Calculations on Nb on Mg's site in MgZnSe2 (space group P-4m2) (an ordered alloy) with r2SCAN+rVV10 yield a nearest-neighbour Nb–Se distance, charge state +3 of 2.42 Å, an off-centre displacement of the Nb atom at charge +3 of 0.01 Å, a nearest-neighbour Nb–Se distance, charge state +2 of 2.48 Å, an off-centre displacement of the Nb atom at charge +2 of 0.01 Å, a nearest-neighbour Nb–Se distance, charge state +1 of 2.55 Å and an off-centre displacement of the Nb atom at charge +1 of 0.01 Å.